3C-silicon carbide, Ni(Si) center, defect charge of +2; DFT-HSE06 (remark: from a small supercell, whose images affect the defect strongly); distance from Ni to C (the 4 nearest C): 1.90 Å; stretching force constant between Ni and C (the 4 nearest C): 6.3 eV/Å²